DFT results

| Formula | Symmetry | Case | Method | Remark | Result |
|---|---|---|---|---|---|
| Ir2Pd3 | R-3m | (10-11)-oriented surface, 9.4 Å thick layer | MGGAC | - | electronic density of states near the Fermi level (within about 0.2 eV) 1.274 states/eV per atom |
| Bi2InO4F | C2/m | (010)-oriented surface, 6.8 Å thick layer | HSE06 hybrid DFT | - | E_vac − E_CBM 3.4 eV |
| MgRh2In | Cmcm | - | SevenNet-0 (machine-learned potential) | - | arithmetic mean of the Voigt and Reuss shear moduli 45.11 GPa; modulus of elasticity (Hill average) 122.4 GPa; ω_max(Γ) of the simulation cell 271.1 cm⁻¹; Poisson's ratio (Hill) 0.357; longitudinal wave speed c_L in a polycrystal 4.785 km s⁻¹; shear sound speed (polycrystalline) 2.258 km s⁻¹ |
| TaNb5AsP5 | P1 | neutral P self-interstitial (P_i), vs. pure elements, 48 atoms/cell | r²SCAN+D3(BJ)-ATM | doubtful | defect formation enthalpy ΔH_f 3.1 eV |
| CaCo2SiGe | I4mm | neutral Ca vacancy, 25-atom cell, from the pure elements | DFT-LDA | doubtful: it includes the strain energy of another functional's geometry | defect formation enthalpy ΔH_f 3.7 eV |
| Sc3Bi2Se | C2/m | substitutional S on the Se site (SSe), site fraction 1/6 | HISS | - | electronic density of states near the Fermi level (within about 0.4 eV) 0.323 states/eV per atom |
| HfZr4C4 | I4/m | neutral vacant Zr site (VZr), vs. pure elements, 36 atoms/cell | HSE06 hybrid DFT | doubtful: it includes the strain energy of another functional's geometry | defect formation enthalpy ΔH_f 7.4 eV |
| ordered InSe0.75S0.25 | P-3m1 | neutral vacant S site (VS), 48-atom supercell | HSE06+D3(BJ) | - | theoretical widest band gap in the vicinity of the Fermi level 0.934 eV; theoretical occupied-unoccupied gap 0.934 eV |